* orthorhombic BaAg₂TiS₄ [I222], (010)-oriented surface, 3.5 Å slab: LDA CBM depth below vacuum 4.40 eV
* tetragonal Na₄SnS₄ (sodium tetrathiostannate) [P-42₁c], (001)-oriented surface, 10.5 Å slab: GGA-PBE CBM depth below vacuum 3.81 eV
* monoclinic ScB₂N₃ [C2/m], (110)-oriented surface, 7.6 Å slab: GGA-PBE CBM depth below vacuum 2.78 eV
* GaAlNAs [P3m1], (11-20) surface, 3.5 Å film: GGA-PBEsol CBM depth below vacuum 3.21 eV